Q: What does r2SCAN+rVV10 give for an N atom (in C6H19BHfN3O2; bonded to 2 C and Hf; one of 3 alike) of the adsorbed product of the step B-O-H* + Hf(NMe2)4 → B-O-Hf(NMe2)3* + HNMe2 (earlier: BCl3 binds at O-H and loses Cl as HCl, then H2O replaces the grafted group's Cl with OH, releasing HCl (twice)) on (101) surface of α-cristobalite SiO2 with a single-silanol density of 4.9 nm⁻² (coverage 0.61 per nm²) (remark: the product may have lower forms)?
A: The internuclear distance of the nitrogen-carbon bond is 1.45 Å, the internuclear distance of the nitrogen-hafnium bond is 2.03 Å and the height above the topmost non-hydrogen atom of the adsorbate-free surface is 3.7 Å.